Calculated properties

- C (space group Fd-3m, No. 227), substitutional palladium impurity, energetically preferred configuration in each charge state: r2SCAN (remark: the spin is unsure) relaxation volume ΔV_rel of the 0 charge state 13.0 Å^3, biaxial strain coefficient of the formation energy, (001) plane, tensile strain positive, charge state q = 0 -654 meV/%, dE_f/dε for uniaxial stress ∥ [110] (ε > 0 in tension, q = 0, min. over orientations) -371 meV/%, dE_f/dε for uniaxial stress ∥ [110] (ε > 0 in tension, q = 0, max. over orientations) -275 meV/%
- α-quartz GeO2 (space group P3121, No. 152), hafnium-for-germanium substitution complexed with a nitrogen-for-oxygen substitution, energetically preferred configuration in each charge state: DD-r2SCAN (remark: the pair may not be bound; not checked against measurements) relaxation volume ΔV_rel of the 0 charge state 19.2 Å^3
- monoclinic ZrO2 (space group P21/c, No. 14), magnesium-for-zirconium substitution complexed with a niobium-for-zirconium substitution, energetically preferred configuration in each charge state: DD-r2SCAN (remark: the pair may not be bound; not checked against measurements) relaxation volume of the defect with charge -3, electron chemical potential at the VBM 5.9 Å^3, V_rel (q = -3, EF = CBM) 5.0 Å^3
- 4H-SiC (space group P63mc, No. 186), beryllium-for-silicon substitution complexed with a phosphorus-for-silicon substitution, energetically preferred configuration in each charge state: HSE06 (remark: not checked against measurements) relaxation volume of the defect with charge -1, electron chemical potential at the VBM -3.7 Å^3, V_rel (q = -1, EF = CBM) -4.0 Å^3, biaxial strain coefficient of the formation energy ((001) plane, tensile strain positive) in charge state -1, Fermi energy at the valence-band maximum 131 meV/%, rate of change of the formation energy with uniaxial-stress tensile strain along [100], q = -1, Fermi energy at the valence band edge, lowest value over orientations 48 meV/%, max ∂E_form/∂ε for [100] uniaxial stress, tension positive, maximum taken over orientations, charge state q = -1, εF = VBM 54 meV/%
- GaP, gold-for-gallium substitution, energetically preferred configuration in each charge state: HSE06 (remark: not checked against measurements) relaxation volume of the defect with charge -1, electron chemical potential at the VBM 2.4 Å^3, V_rel (q = -1, EF = CBM) 5.6 Å^3, minimum dE_f/dε over defect orientations for biaxial tensile strain in the (001) plane, q = -1, EF at the VBM -89 meV/%, upper bound over defect orientations of the formation energy change per unit tensile biaxial strain in the (001) plane, charge -1, Fermi level at VBM 22 meV/%, rate of change of the formation energy with uniaxial-stress tensile strain along [110], q = -1, Fermi energy at the valence band edge, lowest value over orientations -43 meV/%, max ∂E_form/∂ε for [110] uniaxial stress, tension positive, maximum taken over orientations, charge state q = -1, εF = VBM 11 meV/%
- GaAs, oxygen-for-arsenic substitution complexed with a silicon-for-gallium substitution, energetically preferred configuration in each charge state: r2SCAN relaxation volume ΔV_rel of the 0 charge state -21.4 Å^3, (dE_f/dε_∥)_min over orientations, (001) biaxial strain, tension positive, q = 0 25 meV/%, max. slope of formation energy vs. (001) biaxial tensile strain across orientational variants of the defect, charge 0 282 meV/%, dE_f/dε for uniaxial stress ∥ [110] (ε > 0 in tension, q = 0, min. over orientations) -5 meV/%, dE_f/dε for uniaxial stress ∥ [110] (ε > 0 in tension, q = 0, max. over orientations) 156 meV/%
- AlN, scandium-for-aluminum substitution complexed with the nitrogen self-interstitial, energetically preferred configuration in each charge state: DD-r2SCAN (remark: not checked against measurements) relaxation volume ΔV_rel of the 0 charge state 16.1 Å^3, biaxial strain coefficient of the formation energy, (001) plane, tensile strain positive, charge state q = 0 -443 meV/%, dE_f/dε for uniaxial stress ∥ [100] (ε > 0 in tension, q = 0, min. over orientations) -198 meV/%, dE_f/dε for uniaxial stress ∥ [100] (ε > 0 in tension, q = 0, max. over orientations) -137 meV/%
- wurtzite GaN (space group P63mc), Be on Ga's site next to interstitial F, in its lowest form at each charge: DD-r2SCAN (remark: not checked against measurements) relaxation volume ΔV_rel of the 0 charge state 3.1 Å^3, biaxial strain coefficient of the formation energy, (001) plane, tensile strain positive, charge state q = 0 -123 meV/%, dE_f/dε for uniaxial stress ∥ [100] (ε > 0 in tension, q = 0, min. over orientations) -86 meV/%, dE_f/dε for uniaxial stress ∥ [100] (ε > 0 in tension, q = 0, max. over orientations) 43 meV/%
- ZnO, platinum interstitial defect, lowest-energy state along the hop path: PBEsol (remark: a rival form or path lies close; not checked against measurements) relaxation volume ΔV_rel of the 0 charge state 19.0 Å^3
- alpha-Al2O3, calcium-for-aluminum substitution complexed with the oxygen vacancy, energetically preferred configuration in each charge state: r2SCAN (remark: not checked against measurements) relaxation volume of the defect with charge -1, electron chemical potential at the VBM 9.5 Å^3, V_rel (q = -1, EF = CBM) 1.5 Å^3, biaxial strain coefficient of the formation energy ((001) plane, tensile strain positive) in charge state -1, Fermi energy at the valence-band maximum -387 meV/%, rate of change of the formation energy with uniaxial-stress tensile strain along [100], q = -1, Fermi energy at the valence band edge, lowest value over orientations -139 meV/%, max ∂E_form/∂ε for [100] uniaxial stress, tension positive, maximum taken over orientations, charge state q = -1, εF = VBM -132 meV/%
- MgO, sulfur-for-oxygen substitution complexed with the oxygen vacancy, lowest-energy state along the hop path: HSE06 (remark: not checked against measurements) relaxation volume of the defect with charge +2, electron chemical potential at the VBM 22.4 Å^3, V_rel (q = +2, EF = CBM) 43.0 Å^3
- polar orthorhombic HfO2 (space group Pca21, No. 29), scandium-for-hafnium substitution complexed with a silicon-for-hafnium substitution, energetically preferred configuration in each charge state: HSE06 (remark: not checked against measurements) relaxation volume of the defect with charge -1, electron chemical potential at the VBM -1.5 Å^3, V_rel (q = -1, EF = CBM) -2.9 Å^3, biaxial strain coefficient of the formation energy ((001) plane, tensile strain positive) in charge state -1, Fermi energy at the valence-band maximum 53 meV/%, linear coefficient of E_f(ε) for uniaxial stress in the [100] direction, ε > 0 in tension, charge state -1, εF at the VBM 24 meV/%
- ZrSiO4 (space group I41/amd, No. 141), aluminum-for-silicon substitution complexed with a fluorine-for-oxygen substitution, energetically preferred configuration in each charge state: DD-r2SCAN (remark: not checked against measurements) relaxation volume of the defect with charge +1, electron chemical potential at the VBM 5.1 Å^3, V_rel (q = +1, EF = CBM) 9.4 Å^3
- Si, substitutional arsenic impurity complexed with a substitutional platinum impurity, energetically preferred configuration in each charge state: HSE06 (remark: the spin is unsure) relaxation volume of the defect with charge -1, electron chemical potential at the VBM 0.4 Å^3, V_rel (q = -1, EF = CBM) 3.2 Å^3, minimum dE_f/dε over defect orientations for biaxial tensile strain in the (001) plane, q = -1, EF at the VBM -111 meV/%, upper bound over defect orientations of the formation energy change per unit tensile biaxial strain in the (001) plane, charge -1, Fermi level at VBM 51 meV/%, rate of change of the formation energy with uniaxial-stress tensile strain along [110], q = -1, Fermi energy at the valence band edge, lowest value over orientations -66 meV/%, max ∂E_form/∂ε for [110] uniaxial stress, tension positive, maximum taken over orientations, charge state q = -1, εF = VBM 77 meV/%
- α-quartz SiO2, carbon-for-silicon substitution complexed with a sulfur-for-oxygen substitution, energetically preferred configuration in each charge state: DD-r2SCAN (remark: not checked against measurements) relaxation volume ΔV_rel of the 0 charge state -8.2 Å^3, biaxial strain coefficient of the formation energy, (001) plane, tensile strain positive, charge state q = 0 25 meV/%, dE_f/dε for uniaxial stress ∥ [100] (ε > 0 in tension, q = 0, min. over orientations) -15 meV/%, dE_f/dε for uniaxial stress ∥ [100] (ε > 0 in tension, q = 0, max. over orientations) 61 meV/%
- β-Ga2O3, beryllium-for-gallium substitution complexed with a titanium-for-gallium substitution, energetically preferred configuration in each charge state: HSE06 (remark: not checked against measurements) relaxation volume of the defect with charge -1, electron chemical potential at the VBM -3.9 Å^3, V_rel (q = -1, EF = CBM) -11.3 Å^3